{"formula": "karrooite (magnesium dititanate)", "sg": "Cmcm, #63", "case": "neutral O vacancy (next to 2 Mg and 2 Ti), 48-atom supercell, elemental reference states", "xc": "SevenNet-0 (machine-learned potential)", "defect formation energy [eV]": 4.87}
{"formula": "hafnium nitride iodide", "case": "neutral N vacancy in a sheet, supercell of 24 atoms at an in-plane biaxial strain of -2%, chemical potentials of the pure elements", "xc": "PBEsol", "defect formation energy [eV]": 3.60}
{"formula": "cubic niobium-tin", "case": "neutral Nb vacancy, Sn-rich environment, 32 atoms per supercell", "xc": "PBEsol", "defect formation energy [eV]": 1.80}
{"formula": "ordered ZrSe0.5Te1.5", "sg": "P3m1, #156", "case": "neutral Cu interstitial, 24-atom supercell, elemental reference states", "xc": "PET-MAD-S 1.6 (machine-learned potential)", "remark": "doubtful: it includes the strain energy of another functional's geometry", "defect formation energy [eV]": 0.35}
{"formula": "MgGeTi2O6", "sg": "R3, #146", "case": "neutral Mg self-interstitial, 40-atom supercell, elemental reference states", "xc": "LDA", "remark": "doubtful: it includes the strain energy of another functional's geometry", "defect formation energy [eV]": 0.35}
{"formula": "ordered Si0.375Ge0.625", "sg": "P-43m, #215", "case": "neutral Si-on-Ge antisite defect (next to 4 Ge), Ge-rich environment, 32 atoms per supercell", "xc": "PET-MAD-S 1.6 (machine-learned potential)", "defect formation energy [eV]": 0.01}
{"formula": "TaTi3Si4", "sg": "Pmmm", "case": "neutral Ta-on-Ti antisite (site 2 of 3), 32-atom cell, from the pure elements", "xc": "PBEsol", "defect formation energy [eV]": 0.64}
{"formula": "Mg14HfSn", "sg": "Amm2, #38", "case": "neutral O interstitial, 32-atom supercell, elemental reference states", "xc": "LDA", "remark": "doubtful: it includes the strain energy of another functional's geometry", "defect formation energy [eV]": -5.13}